First-principles data

PBEsol on r2SCAN geometries gives vacancy-assisted hafnium migration in Ti$_{2}$AlN (space group #194) (on the Al sublattice, in a pair with one Al vacancy) (remark: not checked against measurements; an upper bound; activation energies built on it missed their lab check) a migration barrier within the (001) plane of 0.80 eV and an E$_{saddle}$,max (solute hops) − E$_{min}$ (solute–vacancy pair) of 0.50 eV. r²SCAN gives phosphorus interstitial migration in c-BN (path: the lowest for long-range travel, charge +1) (remark: a doubtful electronic state; not checked against measurements) an E$_{m}$ of 3.88 eV. r²SCAN gives diffusion of the interstitial N along the Σ9 (221)[1-10] symmetric tilt grain boundary in CsCl-type NiAl (remark: not checked against measurements) a migration barrier along [1$\bar{1}$0] of 0.75 eV, a migration barrier along [11$\bar{4}$] of 1.57 eV, a lowest-direction migration energy relative to bulk of 0.21 eV and a migration barrier in the easiest direction minus the bulk's, plus the segregation energy of -1.13 eV. r²SCAN gives beryllium interstitial migration in Ta$_{4}$N$_{3}$ (space group #139) (defect rock salt, vacancies ordered) (remark: not checked against measurements; the ideal crystal is unstable in this method; a lower path may be missing) a migration barrier within the (001) plane of 4.28 eV, an upper bound on the migration barrier for three-dimensional diffusion of 4.73 eV and a solution energy at the highest saddle point, relative to bulk Be of 5.61 eV. RPBE predicts that diffusion of the pair of substitutional Ti and a vacancy on Cu sites in bulk θ-CuAl2 (remark: not checked against measurements; the defect's lowest form includes an antisite, and might come apart; a path might leave an antisite behind) has a migration energy barrier of 0.93 eV. RPBE on r2SCAN geometries predicts that vacancy-assisted aluminum migration in NiSi$_{2}$ (space group #225) (on the Si sublattice, in a pair with one Si vacancy) (remark: not checked against measurements; an upper bound; activation energies built on it missed their lab check) has a 3D migration barrier of 1.24 eV and an E$_{saddle}$,max (solute hops) − E$_{min}$ (solute–vacancy pair) of 1.04 eV. GGA-PBEsol gives diffusion of the pair of substitutional S and a vacancy on Ir sites along the Σ5 (310)[001] symmetric tilt grain boundary in CsCl-type IrAl (remark: not checked against measurements; a lower path may exist) a migration barrier along [001] of 2.36 eV. RPBE on r2SCAN geometries gives beryllium interstitial migration in Ta (space group #136) (remark: not checked against measurements; activation energies built on it missed their lab check) a 3D migration barrier of 0.85 eV. RPBE on r2SCAN geometries gives Sb migration by the vacancy mechanism in NiSi (space group Pnma) (on Si's site, paired with a vacancy of Si, axes b < a < c) (remark: not checked against measurements; an upper bound; activation energies built on it missed their lab check) a migration energy along [010] of 1.39 eV, an upper bound on the migration barrier for three-dimensional diffusion of 1.74 eV and an E$_{saddle}$,max (solute hops) − E$_{min}$ (solute–vacancy pair) of 0.72 eV. optB86b-vdW on r2SCAN geometries predicts that Na migration by the vacancy mechanism in Ru2Al3 (space group I4/mmm) (on Ru's site, paired with a vacancy of Ru) (remark: not checked against measurements; an upper bound; activation energies built on it missed their lab check) has a migration barrier within the (001) plane of 3.27 eV, an upper bound on the migration barrier for three-dimensional diffusion of 6.40 eV and an E$_{saddle}$,max (solute hops) − E$_{min}$ (solute–vacancy pair) of 1.64 eV. PBEsol on r2SCAN geometries gives vacancy-assisted antimony migration in CoSi$_{2}$ (space group #225) (on the Si sublattice, in a pair with one Si vacancy) (remark: not checked against measurements; an upper bound; activation energies built on it missed their lab check) a 3D migration barrier of 1.66 eV and an E$_{saddle}$,max (solute hops) − E$_{min}$ (solute–vacancy pair) of 1.20 eV. optB86b-vdW on r2SCAN geometries gives vacancy-assisted iridium migration in NbSi$_{2}$ (space group #180) (on the Si sublattice, in a pair with one Si vacancy) (remark: not checked against measurements; activation energies built on it missed their lab check) a migration energy along [001] of 1.00 eV, an upper bound on the migration barrier for three-dimensional diffusion of 1.21 eV and an E$_{saddle}$,max (solute hops) − E$_{min}$ (solute–vacancy pair) of 1.00 eV. RPBE predicts that diffusion of the pair of substitutional As and a vacancy on Si sites along the (114)[1-10] symmetric tilt grain boundary in C11b WSi2 (remark: not checked against measurements) has a migration barrier along [1$\bar{1}$0] of 1.86 eV, a migration barrier along [22$\bar{1}$] of 2.85 eV, a lowest-direction migration energy relative to bulk of 0.94 eV and a migration barrier in the easiest direction minus the bulk's, plus the segregation energy of -1.06 eV. PBEsol on r2SCAN geometries predicts that Cd migration by the vacancy mechanism in TaN (space group P-62m) (on Ta's site, paired with a vacancy of Ta) (remark: not checked against measurements; activation energies built on it missed their lab check) has a migration barrier within the (001) plane of 4.95 eV, an upper bound on the migration barrier for three-dimensional diffusion of 5.47 eV and an E$_{saddle}$,max (solute hops) − E$_{min}$ (solute–vacancy pair) of 1.35 eV. PBEsol on r2SCAN geometries gives zinc interstitial migration in NbB$_{2}$ (space group #191) (remark: not checked against measurements) a 3D migration barrier of 3.25 eV, a solution energy at the highest saddle point, relative to bulk Zn of 10.80 eV, an E$_{int}$ − E$_{min}$, with E$_{int}$ for the true interstitial and E$_{min}$ for the lowest-energy form, on a host site of 3.12 eV and a migration barrier for purely interstitial diffusion, without occupying a host lattice site of 0.14 eV. HSE06 predicts that diffusion of calcium-site tin via calcium vacancies in CaF$_{2}$ (space group #225) (path: the lowest for long-range travel, charge 0) (remark: not checked against measurements) has an E$_{m}$ of 1.69 eV. optB86b-vdW on r2SCAN geometries predicts that vacancy-assisted tin migration in TaB$_{2}$ (space group #191) (on the Ta sublattice, in a pair with one Ta vacancy) (remark: not checked against measurements; activation energies built on it missed their lab check) has a migration barrier within the (001) plane of 4.95 eV, an upper bound on the migration barrier for three-dimensional diffusion of 7.75 eV and an E$_{saddle}$,max (solute hops) − E$_{min}$ (solute–vacancy pair) of 0.99 eV. GGA-PBEsol predicts that carbon interstitial migration in zinc-blende GaP (space group #216) (path: the lowest for long-range travel, charge +2) (remark: not checked against measurements) has an E$_{m}$ of 1.27 eV, a pressure derivative of the migration barrier, dE_m/dP of 4.2 Å³, a lowest slope of migration energy vs. tensile biaxial strain in the (001) plane among hop orientations of -67 meV/%, a dE_m/dε for in-plane biaxial strain, (001) plane (ε > 0 in tension, max. over orientations) of 61 meV/%, a lowest (signed) strain coefficient of the migration energy among orientations, under uniaxial tension along [110] of -64 meV/% and a largest (most positive) strain coefficient of the migration energy among orientations, under uniaxial tension along [110] of 53 meV/%. HSE06 predicts that silver interstitial migration in cubic Y$_{2}$O$_{3}$ (path: the lowest for long-range travel, charge +1) (remark: not checked against measurements) has an E$_{m}$ of 0.54 eV. RPBE on r2SCAN geometries predicts that vacancy-assisted gold migration in TiSi (space group #62) (substituting for Si, with an Si vacancy partner, cell setting b < c < a) (remark: not checked against measurements; activation energies built on it missed their lab check) has a migration energy along [100] of 2.87 eV, an upper bound on the migration barrier for three-dimensional diffusion of 3.03 eV and an E$_{saddle}$,max (solute hops) − E$_{min}$ (solute–vacancy pair) of 2.40 eV. optB86b-vdW on r2SCAN geometries gives vacancy-assisted chromium migration in HfB$_{2}$ (space group #191) (on the Hf sublattice, in a pair with one Hf vacancy) (remark: not checked against measurements; activation energies built on it missed their lab check) a migration barrier within the (001) plane of 5.53 eV, an upper bound on the migration barrier for three-dimensional diffusion of 8.70 eV and an E$_{saddle}$,max (solute hops) − E$_{min}$ (solute–vacancy pair) of 3.78 eV. optB86b-vdW on r2SCAN geometries gives rhenium interstitial migration in NbN (space group #187) (remark: not checked against measurements) a migration barrier within the (001) plane of 1.53 eV, a 3D migration barrier of 2.10 eV and a solution energy at the highest saddle point, relative to bulk Re of 13.67 eV. r²SCAN gives Co migration by the vacancy mechanism in Pd2Si (space group P-62m) (on Pd's site, paired with a vacancy of Pd) (remark: not checked against measurements; a lower path may be missing; activation energies built on it missed their lab check) a migration barrier within the (001) plane of 1.08 eV, an upper bound on the migration barrier for three-dimensional diffusion of 1.13 eV and an E$_{saddle}$,max (solute hops) − E$_{min}$ (solute–vacancy pair) of 1.07 eV. RPBE on r2SCAN geometries predicts that V migration by the interstitial mechanism in IrO2 (space group P42/mnm) (remark: not checked against measurements) has a migration energy along [001] of 0.23 eV, a 3D migration barrier of 1.41 eV and a solution energy at the highest saddle point, relative to bulk V of 0.20 eV.